DFT results

| crystal | functional | remark | result |
|---|---|---|---|
| In0.875Ga0.125As/In0.3125Al0.6875As0.5625Sb0.4375 heterojunction, strained to In0.375Al0.625As (001) | HSE06 with spin–orbit coupling | - | barrier height for electrons going from In0.875Ga0.125As to In0.3125Al0.6875As0.5625Sb0.4375 1.07 eV; barrier height for holes going from In0.875Ga0.125As to In0.3125Al0.6875As0.5625Sb0.4375 -0.152 eV; calculated band gap Eg of In0.875Ga0.125As 0.376 eV; calculated band gap Eg of In0.3125Al0.6875As0.5625Sb0.4375 1.29 eV |
| In0.625Al0.1875Ga0.1875As/In0.6875Al0.3125P heterojunction, strained to InP (001) | HSE06 with spin–orbit coupling | - | barrier height for electrons going from In0.625Al0.1875Ga0.1875As to In0.6875Al0.3125P 0.583 eV; barrier height for holes going from In0.625Al0.1875Ga0.1875As to In0.6875Al0.3125P 0.396 eV; calculated band gap Eg of In0.625Al0.1875Ga0.1875As 0.856 eV; calculated band gap Eg of In0.6875Al0.3125P 1.83 eV |
| In0.3125Ga0.6875As0.25Sb0.75/Al0.75Ga0.25Sb heterojunction, strained to GaSb (001) | HSE06 with spin–orbit coupling | - | barrier height for electrons going from In0.3125Ga0.6875As0.25Sb0.75 to Al0.75Ga0.25Sb 0.802 eV; barrier height for holes going from In0.3125Ga0.6875As0.25Sb0.75 to Al0.75Ga0.25Sb 0.235 eV; calculated band gap Eg of In0.3125Ga0.6875As0.25Sb0.75 0.313 eV; calculated band gap Eg of Al0.75Ga0.25Sb 1.35 eV |
| InAs/In0.0625Al0.5Ga0.4375As0.125Sb0.875 heterojunction, strained to InP (001) | HSE06 with spin–orbit coupling | - | barrier height for electrons going from InAs to In0.0625Al0.5Ga0.4375As0.125Sb0.875 1.11 eV; barrier height for holes going from InAs to In0.0625Al0.5Ga0.4375As0.125Sb0.875 -0.433 eV; calculated band gap Eg of InAs 0.319 eV; calculated band gap Eg of In0.0625Al0.5Ga0.4375As0.125Sb0.875 0.995 eV |
| Zn0.5Cd0.5Se/Zn0.1875Cd0.0625Mg0.75Se heterojunction, strained to InP (001) | HSE06 with spin–orbit coupling | - | barrier height for electrons going from Zn0.5Cd0.5Se to Zn0.1875Cd0.0625Mg0.75Se 0.707 eV; barrier height for holes going from Zn0.5Cd0.5Se to Zn0.1875Cd0.0625Mg0.75Se 0.602 eV; calculated band gap Eg of Zn0.5Cd0.5Se 1.75 eV; calculated band gap Eg of Zn0.1875Cd0.0625Mg0.75Se 3.06 eV |
| In0.4375Ga0.5625As/In0.1875Al0.8125As heterojunction, strained to In0.5Al0.5As (001) | HSE06 with spin–orbit coupling | - | barrier height for electrons going from In0.4375Ga0.5625As to In0.1875Al0.8125As 0.740 eV; barrier height for holes going from In0.4375Ga0.5625As to In0.1875Al0.8125As 0.382 eV; calculated band gap Eg of In0.4375Ga0.5625As 0.645 eV; calculated band gap Eg of In0.1875Al0.8125As 1.77 eV |
| GaAs0.4375Sb0.5625/In0.5Al0.125Ga0.375As heterojunction, strained to InP (001) | HSE06 with spin–orbit coupling | - | barrier height for electrons going from GaAs0.4375Sb0.5625 to In0.5Al0.125Ga0.375As -0.383 eV; barrier height for holes going from GaAs0.4375Sb0.5625 to In0.5Al0.125Ga0.375As 0.515 eV; calculated band gap Eg of GaAs0.4375Sb0.5625 0.693 eV; calculated band gap Eg of In0.5Al0.125Ga0.375As 0.825 eV |
| In0.375Ga0.625As0.125Sb0.875/AlSb heterojunction, strained to GaSb (001) | HSE06 with spin–orbit coupling | - | barrier height for electrons going from In0.375Ga0.625As0.125Sb0.875 to AlSb 0.689 eV; barrier height for holes going from In0.375Ga0.625As0.125Sb0.875 to AlSb 0.467 eV; calculated band gap Eg of In0.375Ga0.625As0.125Sb0.875 0.300 eV; calculated band gap Eg of AlSb 1.46 eV |
| GaAs0.25Sb0.75/Al0.4375Ga0.5625As0.4375Sb0.5625 heterojunction, strained to InP (001) | HSE06 with spin–orbit coupling | - | barrier height for electrons going from GaAs0.25Sb0.75 to Al0.4375Ga0.5625As0.4375Sb0.5625 0.280 eV; barrier height for holes going from GaAs0.25Sb0.75 to Al0.4375Ga0.5625As0.4375Sb0.5625 0.370 eV; calculated band gap Eg of GaAs0.25Sb0.75 0.634 eV; calculated band gap Eg of Al0.4375Ga0.5625As0.4375Sb0.5625 1.28 eV |
| GaP0.375Sb0.625/AlAs0.3125P0.625Sb0.0625 on GaAs(001) | HSE06 with spin–orbit coupling | - | barrier height for electrons going from GaP0.375Sb0.625 to AlAs0.3125P0.625Sb0.0625 -0.429 eV; barrier height for holes going from GaP0.375Sb0.625 to AlAs0.3125P0.625Sb0.0625 1.21 eV; calculated band gap Eg of GaP0.375Sb0.625 0.919 eV; calculated band gap Eg of AlAs0.3125P0.625Sb0.0625 1.70 eV |
| In0.375Ga0.625N/In0.1875Ga0.8125N on ZnO(0001) | HSE06 with spin–orbit coupling | - | barrier height for electrons going from In0.375Ga0.625N to In0.1875Ga0.8125N 0.409 eV; calculated band gap Eg of In0.375Ga0.625N 1.87 eV; calculated band gap Eg of In0.1875Ga0.8125N 2.40 eV |
| NaSbO3/AgNb0.75Sb0.25O3 heterojunction, strained to NdGaO3 (001) | a dielectric-dependent hybrid with spin–orbit coupling | this method failed a lab check: barrier for electrons | barrier height for electrons going from NaSbO3 to AgNb0.75Sb0.25O3 0.498 eV |
| InAs0.9375Sb0.0625/AlAs0.375Sb0.625 heterojunction, strained to GaSb (001) | HSE06 with spin–orbit coupling | - | barrier height for electrons going from InAs0.9375Sb0.0625 to AlAs0.375Sb0.625 1.13 eV; barrier height for holes going from InAs0.9375Sb0.0625 to AlAs0.375Sb0.625 -0.00695 eV; calculated band gap Eg of InAs0.9375Sb0.0625 0.208 eV; calculated band gap Eg of AlAs0.375Sb0.625 1.33 eV |
| Si0.03125Ge0.96875/Si heterojunction, strained to Si (001) | HSE06 with spin–orbit coupling | - | barrier height for electrons going from Si0.03125Ge0.96875 to Si -0.375 eV; barrier height for holes going from Si0.03125Ge0.96875 to Si 1.02 eV; calculated band gap Eg of Si0.03125Ge0.96875 0.483 eV; calculated band gap Eg of Si 1.12 eV |
| MgS/MgS0.625Se0.125Te0.25 heterojunction, strained to GaAs (001) | HSE06 with spin–orbit coupling | - | barrier height for electrons going from MgS to MgS0.625Se0.125Te0.25 -0.0307 eV; calculated band gap Eg of MgS 4.53 eV; calculated band gap Eg of MgS0.625Se0.125Te0.25 2.78 eV |
| In0.375Ga0.625As0.75P0.25/AlAs heterojunction, strained to GaAs (001) | HSE06 with spin–orbit coupling | - | barrier height for electrons going from In0.375Ga0.625As0.75P0.25 to AlAs 0.304 eV; barrier height for holes going from In0.375Ga0.625As0.75P0.25 to AlAs 0.570 eV; calculated band gap Eg of In0.375Ga0.625As0.75P0.25 1.10 eV; calculated band gap Eg of AlAs 1.97 eV |
| AgNbO3/LaGaO3 on AgNbO3(001) | a dielectric-dependent hybrid with spin–orbit coupling | this method failed a lab check: barrier for electrons | barrier height for electrons going from AgNbO3 to LaGaO3 2.56 eV |
| In0.25Ga0.75N/GaN on In0.25Ga0.75N(0001) | HSE06 with spin–orbit coupling | - | barrier height for electrons going from In0.25Ga0.75N to GaN 0.488 eV; calculated band gap Eg of In0.25Ga0.75N 2.26 eV; calculated band gap Eg of GaN 2.83 eV |
| InAs/In0.3125Al0.6875As0.3125Sb0.6875 heterojunction, strained to In0.625Al0.375As (001) | HSE06 with spin–orbit coupling | - | barrier height for electrons going from InAs to In0.3125Al0.6875As0.3125Sb0.6875 1.21 eV; barrier height for holes going from InAs to In0.3125Al0.6875As0.3125Sb0.6875 -0.282 eV; calculated band gap Eg of InAs 0.319 eV; calculated band gap Eg of In0.3125Al0.6875As0.3125Sb0.6875 1.25 eV |
| In0.5Ga0.5As0.9375Sb0.0625/Al0.6875Ga0.3125As0.5Sb0.5 heterojunction, strained to InP (001) | HSE06 with spin–orbit coupling | - | barrier height for electrons going from In0.5Ga0.5As0.9375Sb0.0625 to Al0.6875Ga0.3125As0.5Sb0.5 1.02 eV; barrier height for holes going from In0.5Ga0.5As0.9375Sb0.0625 to Al0.6875Ga0.3125As0.5Sb0.5 -0.0223 eV; calculated band gap Eg of In0.5Ga0.5As0.9375Sb0.0625 0.562 eV; calculated band gap Eg of Al0.6875Ga0.3125As0.5Sb0.5 1.56 eV |
| In0.5Ga0.5As/In0.4375Al0.5625As heterojunction, strained to InP (001) | HSE06 with spin–orbit coupling | - | barrier height for electrons going from In0.5Ga0.5As to In0.4375Al0.5625As 0.582 eV; barrier height for holes going from In0.5Ga0.5As to In0.4375Al0.5625As 0.294 eV; calculated band gap Eg of In0.5Ga0.5As 0.652 eV; calculated band gap Eg of In0.4375Al0.5625As 1.53 eV |
| In0.3125Ga0.6875N/In0.375Al0.1875Ga0.4375N heterojunction, strained to In0.0625Ga0.9375N (10−10) | HSE06 with spin–orbit coupling | - | barrier height for electrons going from In0.3125Ga0.6875N to In0.375Al0.1875Ga0.4375N 0.0519 eV; calculated band gap Eg of In0.3125Ga0.6875N 2.10 eV; calculated band gap Eg of In0.375Al0.1875Ga0.4375N 2.36 eV |
| Ge/Si0.78125Ge0.21875 on Si0.75Ge0.25(001) | HSE06 with spin–orbit coupling | - | barrier height for electrons going from Ge to Si0.78125Ge0.21875 -0.370 eV; barrier height for holes going from Ge to Si0.78125Ge0.21875 0.810 eV; calculated band gap Eg of Ge 0.583 eV; calculated band gap Eg of Si0.78125Ge0.21875 1.02 eV |
| MgSe/In0.75Al0.25P heterojunction, strained to In0.3125Ga0.6875As (110) | HSE06 with spin–orbit coupling | this method failed a lab check: barrier for electrons | barrier height for electrons going from MgSe to In0.75Al0.25P -0.367 eV |